Calculated properties

Formula	System	Theory	Remark	net GPC (Cu, 300 °C) [atoms/nm²]
thermal ALD of copper on copper (111) from the amidinate precursor [Cu(iPr-amd)]2 with O₃ as the second reactant	doses: 10 Pa for 2 s then 100 Pa for 10 s, with 5 s purges, iPr-amd: N,N'-diisopropylacetamidinate	a mean-field microkinetic model on optB88-vdW//rev-vdW-DF2 (worse than guessing on published processes)	this model missed its lab check; the growth of metal is probably false, as such processes give oxides; the precursor already loosens a ligand as it lands; the model has no sink for the precursor's carbon, so any that stays limits growth; saturation is unsure, as dense layers rebuild the surface; unlimited, CVD-like growth from an endless supply of gas	5400